Calculated properties

RPBE//r²SCAN+rVV10 predicts that the reaction O-WCl3(OH)* + H2O → O-WCl2(OH)2* + HCl (co-reactant's ligand exchange; following O-H* + WCl5 → O-WCl4* + HCl and then O-WCl4* + H2O → O-WCl3(OH)* + HCl; the grafted W is bonded to one O and one OH of the surface) on α-cristobalite SiO2(101) with single silanols (one OH per surface Si) at 4.9 per nm² (1.63 nm² supercell) (remark: r2SCAN+rVV10 missed its lab check on barriers; a higher saddle may lie on the way; a lower path may exist) has an energy barrier measured from the adsorbed state of 0.83 eV, a relative energy of the transition state (zero = separated reactants) of 0.02 eV, an E_b,rev referenced to the adsorbed products of 0.15 eV and an overall reaction barrier, maximum energy rise from any state to a subsequent state, including product desorption of 0.83 eV. HSE06-D3(BJ)//r²SCAN+rVV10 with a CCSD(T) cluster correction gives the etch step (*Ge)SiH2F → *GeF + SiH2(g) (SiH2 leaving) on H-covered Ge(111) with one adatom bound to each topmost Ge (cell area 1.25 nm²) (remark: r2SCAN+rVV10 missed its lab check on barriers; a lower path may exist; other bonds change too; the products lie above the transition state; the saddle covers only part of the step) a reaction barrier of 3.00 eV and an effective barrier (largest energy rise from an earlier to a later state along the pathway, including desorption) of 3.76 eV. HSE06-D3(BJ)//r²SCAN+rVV10 with a ωB97M-V cluster correction predicts that the etch step (*N)SiF3 + H2O(g) → *NH + SiF3(OH)(g) (H2O breaking the last Si-N back bond; once the site has reacted with 2 HF) on β-phase Si3N4 (0001) surface functionalized with fluorine at 6.0 atoms/nm² and NH at 6.0 groups/nm² (cell area 1.50 nm²) (remark: r2SCAN+rVV10 missed its lab check on barriers) has an activation energy E_a with respect to the adsorbed reactant state of 1.58 eV, a transition state energy E_TS referenced to the free reactants of 1.15 eV and a reverse activation barrier with respect to the adsorbed final state of 1.86 eV.